Simulation summary

monoclinic MnPdO4 (space group C2/m, monoclinic)
functional: HISS
remark: not the ground state
calculated electronic band gap: 3.39 eV